{"compound": "LuO7ScSi2", "space_group": "C2, monoclinic", "method": "DFT-HSE06", "remark": "doubtful: the k-points may have missed a band edge, or a crossing of bands", "calculated band gap [eV]": 6.69}
{"compound": "wolframite-type ScTaO4", "space_group": "P2/c", "system": "at 5 GPa", "method": "DFT-PBE", "average volume per atom [Å³/atom]": 11.6}
{"compound": "CSi3", "space_group": "Fmm2", "method": "DFT-PBE", "bulk modulus [GPa]": 117}
{"compound": "CdZnTe2", "space_group": "P3m1", "method": "PET-OMat-S (machine-learned potential)", "formation energy [eV/atom]": -0.45}
{"compound": "face-centered cubic Au", "method": "AM05", "density of states within about 0.2 eV of the Fermi energy [states/eV per atom]": 0.282, "mean Fermi speed [10⁵ m/s]": 13.40, "shear modulus (VRH average) [GPa]": 24.78, "E_VRH [GPa]": 70.96, "elastic tensor component C11 [GPa]": 191.8, "elastic tensor component C12 [GPa]": 164.6, "measured": "shear modulus = 27 GPa (polycrystal, pure, annealed), Young's modulus = 81 GPa (hard), C11 = 192.9 GPa (fcc, single crystal, 298 K, adiabatic), C12 = 157 GPa (fcc, single crystal, 298 K)"}
{"compound": "BiCuMg", "space_group": "P4/nmm, tetragonal", "method": "PET-OMat-S (machine-learned potential)", "remark": "without LO-TO splitting", "highest-frequency Γ mode without LO–TO splitting [cm⁻¹]": 196}
{"compound": "AlBP2", "system": "free-standing 2D crystal", "method": "DFT-HSE06", "calculated min. direct gap [eV]": 2.489}
{"compound": "NbO10Ta2V", "space_group": "Amm2, orthorhombic", "system": "pressure: 15 GPa", "method": "DFT-PBE", "remark": "doubtful", "electron band mass [m_e]": 1.96}
{"compound": "C2N3Zr5", "space_group": "R-3m, rhombohedral", "system": "under biaxial strain of +2.4% in the (0001) plane", "method": "DFT-PBEsol", "lattice strain perpendicular to the (0001) planes [%]": -1.505}
{"compound": "CsF6FeTl", "space_group": "Imma, orthorhombic", "method": "DFT-r2SCAN", "net magnetization [μ_B/atom]": 0.00}
{"compound": "Hg3S2Se", "space_group": "Imm2, orthorhombic", "method": "DFT-PBEsol", "cell length a [angstrom]": 4.209, "b-axis length [angstrom]": 12.64, "unit cell dimension c [angstrom]": 5.967, "theoretical density [g/cc]": 7.790, "mean nearest-neighbour distance [angstrom]": 2.561}
{"compound": "O2Si", "space_group": "I-4m2, tetragonal", "method": "DFT-PBEsol", "cell length a [angstrom]": 7.221, "unit cell dimension c [angstrom]": 12.17, "theoretical density [g/cc]": 1.572, "mean nearest-neighbour distance [angstrom]": 1.622, "minimum pair distance r_min around Si sites [angstrom]": 1.616, "measured": "O2Si (α-tridymite): density = 2.26 g/cm³"}
{"compound": "BaO6SrZr2", "space_group": "Fm-3m, cubic", "method": "DFT-PBEsol", "shear modulus (VRH average) [GPa]": 96.43, "E_VRH [GPa]": 241.8, "elastic tensor component C11 [GPa]": 332.8, "elastic tensor component C12 [GPa]": 79.43, "elastic tensor component C44 [GPa]": 80.25}
{"compound": "ordered GaSe0.5S0.5", "space_group": "P-6m2, hexagonal", "method": "PBE+D3(BJ)", "formation energy [eV/atom]": -0.64}
{"compound": "wurtzite ClCu", "method": "optB86b-vdW", "calculated band gap [eV]": 0.63, "measured": "ClCu (γ): band gap = 3.4 eV (direct)"}
{"compound": "NbMoN2", "space_group": "P-6m2", "system": "on the lattice of WMoN2", "method": "LAK", "density of states within about 0.2 eV of the Fermi energy [states/eV per atom]": 0.389}
{"compound": "Se2Sn", "system": "free-standing 2D crystal", "method": "DFT-r2SCAN", "cell length a [angstrom]": 3.831, "mean nearest-neighbour distance [angstrom]": 2.715, "thickness excluding van der Waals radii [angstrom]": 3.147}
{"compound": "Li2Zn2AlSb", "space_group": "R3m", "system": "+2% uniaxial strain along [0001]", "method": "DFT (LDA)", "density of states within about 0.2 eV of the Fermi energy [states/eV per atom]": 0.283, "E(ε) − E(0) [meV atom⁻¹]": 1.642, "uniaxial stress (+ tensile, − compressive) [GPa]": 1.769}
{"compound": "Al2InP3", "space_group": "Imm2, orthorhombic", "system": "at the lattice parameters of InAl2As3", "method": "PET-OMAD-S (machine-learned potential)", "bulk modulus [GPa]": 46}
{"compound": "ReW2", "space_group": "Fmmm, orthorhombic", "method": "DFT-PBEsol", "density of states within about 0.2 eV of the Fermi energy [states/eV per atom]": 0.745, "mean Fermi speed [10⁵ m/s]": 6.733}
{"compound": "YGa3", "space_group": "Pm-3m", "method": "DFT-PBE", "theoretical density [g/cc]": 6.304, "mean nearest-neighbour distance [angstrom]": 3.028, "cell length a [angstrom]": 4.282, "Y-site bond length averaged over the 12 nearest neighbours [angstrom]": 3.028}
{"compound": "Ru5Ta3W2", "space_group": "P2/m, monoclinic", "system": "pressure: 8 GPa", "method": "DFT-PBE", "cell length a [angstrom]": 6.899, "b-axis length [angstrom]": 2.970, "unit cell dimension c [angstrom]": 7.479, "theoretical density [g/cc]": 15.49, "mean nearest-neighbour distance [angstrom]": 2.618, "smallest first-neighbour distance of tungsten [angstrom]": 2.615}
{"compound": "Te4VW", "system": "free-standing 2D crystal", "method": "r2SCAN+rVV10", "electron work function [eV]": 5.00}
{"compound": "AlIn2N3", "space_group": "P3m1, trigonal", "method": "SevenNet-l3i5+D3(BJ) (machine-learned potential)", "bulk modulus [GPa]": 144}